DFT (LDA) predicts that Ru$_{4}$Al$_{3}$Sn (Im$\bar{3}$m) has a density of states within about 0.4 eV of the Fermi energy of 0.692 states/eV per atom.